Within DFT (PBEsol), a two-dimensional structure of ScSbSe2Te is found to have an ionization potential of 5.66 eV.
Within PBE+D3(BJ), ScB3N4 (space group P-6m2) is found to have a volume of 10.9 Å³/atom.
Within DFT (PBE), NaBaHfBiO6 (space group F-43m) is found to have a volume of 14.8 Å³/atom.
Ba2TiSnO6 (space group Fm-3m) was studied in DFT (PBEsol), where its formation energy equals -2.75 eV/atom.
Within DFT (r2SCAN), CoNi3Si8 (space group Pmmm) (+3.6% uniaxial strain along [001]) (remark: doubtful: the k-mesh, or the interpolation on it, may be too coarse) is found to have a density of states within about 0.4 eV of the Fermi level of 0.172 states/eV per atom.
WTeO6 (space group R-3) (+3% biaxial strain in the (0001) plane) was studied in DFT (PBE) (remark: doubtful), where its static dielectric constant equals 37.3.
Within DFT (PBEsol), TiWCr2C2 (space group P4mm) (-1.5% uniaxial strain along [110]) is found to have a volume of 10.6 Å³/atom.
Within DFT (PBEsol), Heusler FeCo2In (+1% uniaxial strain along [111]) (remark: doubtful) is found to have a density of states within about 0.2 eV of the Fermi level of 0.335 states/eV per atom and a spin polarisation near the Fermi level of 25.03 %.